DFT (LDA) predicts that Cu6In3Al2GaO12 in P-31m (-1% biaxial strain in the (0001) plane) has a calculated smallest direct gap of 0.664 eV.
LAK gives corundum-type In$_2$O$_3$ (+1% (0001) biaxial strain) a calculated smallest direct gap of 1.814 eV. Measurements on unstrained In2O3 (cubic, Ia-3) find a band gap of 2.8 eV (direct).
HSE06@PBE predicts that Ca$_2$Mg$_2$OF$_6$ in Pmmn (under biaxial strain of +2% in the (001) plane, other dimensions fixed) has a calculated smallest direct gap of 6.270 eV.
DFT (LDA) predicts that wurtzite ZnS in P63mc (+2.4% biaxial strain in the (0001) plane, other dimensions held) has a calculated smallest direct gap of 1.631 eV. As measured, unstrained ZnS (2H, P63mc) has a band gap of 3.91 eV (2 K, gap at Gamma).
r2SCANh gives ordered Hf$_{0.75}$Ti$_{0.25}$O$_2$ in C222 a calculated smallest direct gap of 4.325 eV.
DFT (PBEsol) gives Ge$_2$Si in P3m1 a calculated smallest direct gap of 0.672 eV.
PBE+D3(BJ) gives alpha-LiAlO2 in R-3m a calculated smallest direct gap of 6.312 eV.
DFT (PBE) predicts that Ge$_2$ZrHfO$_6$ in Pmm2 has a calculated smallest direct gap of 1.858 eV.
PBE0 predicts that GaSb has a calculated smallest direct gap of 0.920 eV. Measurements on it find a band gap of 0.75 eV (zincblende, 300 K).
PBE0 gives Pb$_2$ZrTiO$_6$ in Pmm2 (+2.25% (010) biaxial strain) a calculated smallest direct gap of 4.376 eV.
hybrid DFT (HSE06) gives layered LiCoO2 ((0001) in-plane biaxial strain of +1%) a calculated smallest direct gap of 4.080 eV.
GW (G0W0 from PBE) predicts that herzenbergite (SnS) (+3% (100) biaxial strain) (remark: doubtful) has a calculated smallest direct gap of 1.423 eV. As measured, unstrained SnS (orthorhombic, Pnma) has a smallest direct gap of 1.3 eV.